{"formula": "W2N", "sg": "I41/amd", "case": "free-standing (101) nanofilm (thickness 0.38 nm), 6-atomic-layer slab, W-terminated on both sides, each cut 0.94 Å above the next N/W layer, transport along [1-1-1] at 300 K", "xc": "PBEsol + non-self-consistent spin-orbit coupling on rescaled r2SCAN geometries", "remark": "not checked against measurements", "ballistic conductance per unit width [G₀/nm]": 5.01, "specific ballistic conductance G_b/A [×10¹⁵ S/m²]": 1.03, "ballistic conductance per area normalized to the bulk value": 1.28, "bulk-normalized conductivity (CRTA, same τ as bulk)": 0.927}
{"formula": "Al3Hf", "sg": "I4/mmm", "case": "free-standing (112) nanofilm (thickness 1.41 nm), D022 structure, 6 atomic planes, 300 K, transport direction [1-10]", "xc": "r²SCAN", "remark": "not checked against measurements", "ballistic conductance per unit width [G₀/nm]": 6.32, "specific ballistic conductance G_b/A [×10¹⁵ S/m²]": 0.348, "ballistic conductance per area normalized to the bulk value": 0.747, "bulk-normalized conductivity (CRTA, same τ as bulk)": 0.369}
{"formula": "Nb", "sg": "Im-3m", "case": "free-standing (110) nanofilm (thickness 0.7 nm), 3-atomic-layer slab, ordered F adsorption on the top side at a coverage of 6.4 × 10¹⁴ atoms/cm², conduction along [1-1-1] at 300 K", "xc": "r²SCAN", "remark": "not checked against measurements", "conductance per unit width in the ballistic limit (Fermi energy shifted by -0.2 eV) [G₀/nm]": 9.56, "conductance per unit width in the ballistic limit (Fermi energy shifted by -0.1 eV) [G₀/nm]": 9.36, "conductance per unit width in the ballistic limit (Fermi energy shifted by +0.1 eV) [G₀/nm]": 9.39, "conductance per unit width in the ballistic limit (Fermi energy shifted by +0.2 eV) [G₀/nm]": 9.74}
{"formula": "NiSi", "sg": "Pnma", "case": "free-standing (001) nanofilm (thickness 0.84 nm), 12 atomic layers thick, terminated on each side by Si 0.59 Å above the next Ni plane before relaxation, current in the [010] direction at 300 K", "xc": "r²SCAN", "remark": "not checked against measurements; magnetic here, unlike the bulk, perhaps spuriously; another spin state competes", "conductance per unit width in the ballistic limit (Fermi energy shifted by +0.1 eV) [G₀/nm]": 6.31}
{"formula": "Rh", "sg": "Fm-3m", "case": "free-standing (110) nanofilm (thickness 2.96 nm), at 300 K, for charge transport in the [001] direction in a slab of 22 atomic planes", "xc": "RPBE on rescaled r2SCAN geometries", "remark": "not checked against measurements; functionals differ widely on its moments", "conductance per unit width in the ballistic limit (Fermi energy shifted by -0.2 eV) [G₀/nm]": 48.1, "conductance per unit width in the ballistic limit (Fermi energy shifted by -0.1 eV) [G₀/nm]": 52.4, "conductance per unit width in the ballistic limit (Fermi energy shifted by +0.1 eV) [G₀/nm]": 62.5, "conductance per unit width in the ballistic limit (Fermi energy shifted by +0.2 eV) [G₀/nm]": 69.6}
{"formula": "TiSi", "sg": "Pnma", "case": "free-standing 1.75 nm thick (001) film, 28 atomic layers, both faces Si/Ti-terminated and cut 1.13 Å above the next Si/Ti layer, 300 K, current along [100]", "xc": "r²SCAN", "remark": "not checked against measurements", "ballistic conductance per unit width [G₀/nm]": 4.66, "specific ballistic conductance G_b/A [×10¹⁵ S/m²]": 0.207, "ballistic conductance per area normalized to the bulk value": 0.866, "bulk-normalized conductivity (CRTA, same τ as bulk)": 0.481}
{"formula": "Al3Sc", "sg": "Pm-3m", "case": "free-standing 3.07 nm thick (111) film, 13 atomic layers, with 3.5 F atoms/nm² adsorbed in an ordered layer on the top face, 300 K, current along [1-21]", "xc": "r²SCAN", "remark": "not checked against measurements", "ballistic conductance per unit width [G₀/nm]": 13.8, "specific ballistic conductance G_b/A [×10¹⁵ S/m²]": 0.349, "ballistic conductance per area normalized to the bulk value": 0.621, "bulk-normalized conductivity (CRTA, same τ as bulk)": 0.398, "fraction of the adsorbate-free film's ballistic conductance along the same lattice direction": 0.954}
{"formula": "Au", "sg": "Fm-3m", "case": "free-standing (111) nanofilm (thickness 1.19 nm), 5-atomic-layer slab, ordered O adsorption on the top side at a coverage of 6.8 × 10¹⁴ atoms/cm², conduction along [10-1] at 300 K", "xc": "r²SCAN", "remark": "not checked against measurements; partly reconstructed from the ideal cut; the adsorbed layer is unstable against desorbing as molecules", "ballistic conductance per unit width [G₀/nm]": 8.91, "specific ballistic conductance G_b/A [×10¹⁵ S/m²]": 0.580, "ballistic conductance per area normalized to the bulk value": 0.642, "bulk-normalized conductivity (CRTA, same τ as bulk)": 0.497, "fraction of the adsorbate-free film's ballistic conductance along the same lattice direction": 0.620}
{"formula": "Ru2Al3", "sg": "I4/mmm", "case": "free-standing (110) nanofilm (thickness 1.09 nm), at 300 K, for charge transport in the [1-1-1] direction in a slab of 5 atomic planes", "xc": "RPBE on rescaled r2SCAN geometries", "remark": "not checked against measurements", "conductance per unit width in the ballistic limit (Fermi energy shifted by -0.2 eV) [G₀/nm]": 4.64, "conductance per unit width in the ballistic limit (Fermi energy shifted by -0.1 eV) [G₀/nm]": 4.47, "conductance per unit width in the ballistic limit (Fermi energy shifted by +0.1 eV) [G₀/nm]": 5.29, "conductance per unit width in the ballistic limit (Fermi energy shifted by +0.2 eV) [G₀/nm]": 5.41}
{"formula": "TiSi2", "sg": "Fddd", "case": "free-standing (111) nanofilm (thickness 0.87 nm), axes labelled so that a is shortest and c longest, 14-layer slab, both surfaces Si-terminated, cut plane 0.28 Å above the next Si layer, 4.4 F atoms/nm² in an ordered overlayer on the upper surface, T = 300 K, transport along [10-1]", "xc": "r²SCAN", "remark": "not checked against measurements", "conductance per unit width in the ballistic limit (Fermi energy shifted by -0.2 eV) [G₀/nm]": 3.91, "conductance per unit width in the ballistic limit (Fermi energy shifted by -0.1 eV) [G₀/nm]": 3.91, "conductance per unit width in the ballistic limit (Fermi energy shifted by +0.1 eV) [G₀/nm]": 3.78, "conductance per unit width in the ballistic limit (Fermi energy shifted by +0.2 eV) [G₀/nm]": 3.46}
{"formula": "PdSi", "sg": "Pnma", "case": "free-standing (001) nanofilm (thickness 1.23 nm), 16 atomic layers thick, terminated on each side by Si 0.73 Å above the next Pd plane before relaxation, current in the [100] direction at 300 K", "xc": "r²SCAN", "remark": "not checked against measurements", "ballistic conductance per unit width [G₀/nm]": 6.27, "specific ballistic conductance G_b/A [×10¹⁵ S/m²]": 0.396, "ballistic conductance per area normalized to the bulk value": 0.654, "bulk-normalized conductivity (CRTA, same τ as bulk)": 0.393}
{"formula": "MoP", "sg": "P-6m2", "case": "free-standing 3.02 nm thick (0001) film, 19 atomic layers, both faces Mo-terminated, with 5.5 N atoms/nm² adsorbed in an ordered layer on the top face, 300 K, current along [11-20]", "xc": "PBEsol + non-self-consistent spin-orbit coupling on rescaled r2SCAN geometries", "remark": "not checked against measurements", "conductance per unit width in the ballistic limit (Fermi energy shifted by -0.2 eV) [G₀/nm]": 19.3, "conductance per unit width in the ballistic limit (Fermi energy shifted by -0.1 eV) [G₀/nm]": 19.8, "conductance per unit width in the ballistic limit (Fermi energy shifted by +0.1 eV) [G₀/nm]": 19.0, "conductance per unit width in the ballistic limit (Fermi energy shifted by +0.2 eV) [G₀/nm]": 18.3}
{"formula": "Cu2Al3", "sg": "P-3m1", "case": "free-standing 0.41 nm thick (11-20) film, 2 atomic layers, 300 K, current along [1-100]", "xc": "PBEsol on rescaled r2SCAN geometries", "remark": "not checked against measurements", "ballistic conductance per unit width [G₀/nm]": 4.18, "specific ballistic conductance G_b/A [×10¹⁵ S/m²]": 0.791, "ballistic conductance per area normalized to the bulk value": 1.34, "bulk-normalized conductivity (CRTA, same τ as bulk)": 1.12}
{"formula": "Ta2N", "sg": "P-3m1", "case": "free-standing 1.17 nm thick (01-11) film, 15 atomic layers, both faces Ta-terminated and cut 0.18 Å above the next N layer, 300 K, current along [11-2-3]", "xc": "PBEsol on rescaled r2SCAN geometries", "remark": "not checked against measurements", "ballistic conductance per unit width [G₀/nm]": 8.31, "specific ballistic conductance G_b/A [×10¹⁵ S/m²]": 0.553, "ballistic conductance per area normalized to the bulk value": 0.648, "bulk-normalized conductivity (CRTA, same τ as bulk)": 0.346}
{"formula": "WC", "sg": "P-6m2", "case": "free-standing 3.06 nm thick (11-20) film, 21 atomic layers, 300 K, current along [1-100]", "xc": "PBEsol + non-self-consistent spin-orbit coupling on rescaled r2SCAN geometries", "remark": "not checked against measurements; functionals differ widely on its moments", "conductance per unit width in the ballistic limit (Fermi energy shifted by -0.2 eV) [G₀/nm]": 12.5, "conductance per unit width in the ballistic limit (Fermi energy shifted by -0.1 eV) [G₀/nm]": 11.8, "conductance per unit width in the ballistic limit (Fermi energy shifted by +0.1 eV) [G₀/nm]": 10.5, "conductance per unit width in the ballistic limit (Fermi energy shifted by +0.2 eV) [G₀/nm]": 10.3}
{"formula": "NiAl", "sg": "Pm-3m", "case": "free-standing (110) nanofilm (thickness 5.06 nm), at 300 K, for charge transport in the [001] direction in a slab of 25 atomic planes", "xc": "PBEsol on rescaled r2SCAN geometries", "remark": "not checked against measurements", "ballistic conductance per unit width [G₀/nm]": 60.2, "specific ballistic conductance G_b/A [×10¹⁵ S/m²]": 0.921, "ballistic conductance per area normalized to the bulk value": 0.926, "bulk-normalized conductivity (CRTA, same τ as bulk)": 0.820}
{"formula": "MoSi2", "sg": "I4/mmm", "case": "free-standing (110) nanofilm (thickness 1.13 nm), 5-atomic-layer slab, ordered Cl adsorption on the top side at a coverage of 5.6 × 10¹⁴ atoms/cm², conduction along [1-1-1] at 300 K", "xc": "r²SCAN", "remark": "not checked against measurements", "ballistic conductance per unit width [G₀/nm]": 5.50, "specific ballistic conductance G_b/A [×10¹⁵ S/m²]": 0.376, "ballistic conductance per area normalized to the bulk value": 2.78, "bulk-normalized conductivity (CRTA, same τ as bulk)": 1.70, "fraction of the adsorbate-free film's ballistic conductance along the same lattice direction": 1.20}
{"formula": "CoSi", "sg": "P213", "case": "free-standing (111) nanofilm (thickness 0.76 nm), 12 atomic layers, inequivalent faces, top face Co-terminated and cut 0.71 Å above the next Si layer, ordered H overlayer of 3 atoms/nm² on the top face, T = 300 K, transport along [10-1]", "xc": "r²SCAN", "remark": "not checked against measurements; magnetic here, unlike the bulk, perhaps spuriously; functionals differ widely on its moments; very sensitive to the Fermi level", "conductance per unit width in the ballistic limit (Fermi energy shifted by -0.2 eV) [G₀/nm]": 1.72, "conductance per unit width in the ballistic limit (Fermi energy shifted by -0.1 eV) [G₀/nm]": 1.43, "conductance per unit width in the ballistic limit (Fermi energy shifted by +0.1 eV) [G₀/nm]": 0.754, "conductance per unit width in the ballistic limit (Fermi energy shifted by +0.2 eV) [G₀/nm]": 2.02}
{"formula": "Al2Sc", "sg": "Fd-3m", "case": "free-standing (110) nanofilm (thickness 1.16 nm), 9 atomic layers thick, Al-terminated top and bottom, current in the [1-10] direction at 300 K", "xc": "r²SCAN", "remark": "not checked against measurements", "conductance per unit width in the ballistic limit (Fermi energy shifted by -0.2 eV) [G₀/nm]": 9.59, "conductance per unit width in the ballistic limit (Fermi energy shifted by -0.1 eV) [G₀/nm]": 8.30, "conductance per unit width in the ballistic limit (Fermi energy shifted by +0.1 eV) [G₀/nm]": 5.87, "conductance per unit width in the ballistic limit (Fermi energy shifted by +0.2 eV) [G₀/nm]": 6.95}
{"formula": "Pd2Al3", "sg": "P-3m1", "case": "free-standing (11-20) nanofilm (thickness 0.63 nm), at 300 K, for charge transport in the [0001] direction in a slab of 3 atomic planes", "xc": "PBEsol + non-self-consistent spin-orbit coupling on rescaled r2SCAN geometries", "remark": "not checked against measurements", "conductance per unit width in the ballistic limit (Fermi energy shifted by -0.2 eV) [G₀/nm]": 5.98, "conductance per unit width in the ballistic limit (Fermi energy shifted by -0.1 eV) [G₀/nm]": 6.27, "conductance per unit width in the ballistic limit (Fermi energy shifted by +0.1 eV) [G₀/nm]": 5.40, "conductance per unit width in the ballistic limit (Fermi energy shifted by +0.2 eV) [G₀/nm]": 4.77}
{"formula": "CuAl2", "sg": "I4/mcm", "case": "free-standing 0.99 nm thick (110) film, 9 atomic layers, both faces Al-terminated and cut 1.35 Å above the next Al layer, with 4.9 Cl atoms/nm² adsorbed in an ordered layer on the top face, 300 K, current along [001]", "xc": "PBEsol on rescaled r2SCAN geometries", "remark": "not checked against measurements", "ballistic conductance per unit width [G₀/nm]": 7.26, "specific ballistic conductance G_b/A [×10¹⁵ S/m²]": 0.568, "ballistic conductance per area normalized to the bulk value": 0.496, "bulk-normalized conductivity (CRTA, same τ as bulk)": 0.289, "fraction of the adsorbate-free film's ballistic conductance along the same lattice direction": 0.613}
{"formula": "Ni", "sg": "Fm-3m", "case": "free-standing (111) nanofilm (thickness 0.2 nm), conduction along [10-1] at 300 K, thickness of 1 atomic plane", "xc": "r2SCAN on rescaled PBEsol geometries", "remark": "not checked against measurements", "ballistic conductance per unit width [G₀/nm]": 6.99, "specific ballistic conductance G_b/A [×10¹⁵ S/m²]": 2.70, "ballistic conductance per area normalized to the bulk value": 1.59, "bulk-normalized conductivity (CRTA, same τ as bulk)": 2.04, "majority-spin ballistic conductance fraction G_maj/(G_maj + G_min) [%]": 25}
{"formula": "RhAl", "sg": "Pm-3m", "case": "free-standing (111) nanofilm (thickness 0.43 nm), 5 atomic layers thick, Al-terminated top and bottom, current in the [10-1] direction at 300 K", "xc": "RPBE on rescaled r2SCAN geometries", "remark": "not checked against measurements", "conductance per unit width in the ballistic limit (Fermi energy shifted by -0.2 eV) [G₀/nm]": 5.96, "conductance per unit width in the ballistic limit (Fermi energy shifted by -0.1 eV) [G₀/nm]": 4.24, "conductance per unit width in the ballistic limit (Fermi energy shifted by +0.1 eV) [G₀/nm]": 3.72, "conductance per unit width in the ballistic limit (Fermi energy shifted by +0.2 eV) [G₀/nm]": 3.17}
{"formula": "Ti", "sg": "P63/mmc", "case": "free-standing (10-11) nanofilm (thickness 0.45 nm), 4 atomic layers thick, both Ti surface layers 0.37 Å above the subsurface layer as cut, current in the [1-210] direction at 300 K", "xc": "PBEsol on rescaled r2SCAN geometries", "remark": "not checked against measurements; very sensitive to the Fermi level", "ballistic conductance per unit width [G₀/nm]": 1.49, "specific ballistic conductance G_b/A [×10¹⁵ S/m²]": 0.263, "ballistic conductance per area normalized to the bulk value": 0.403, "bulk-normalized conductivity (CRTA, same τ as bulk)": 0.257, "max(G_up, G_down)/G_total in the ballistic limit [%]": 50}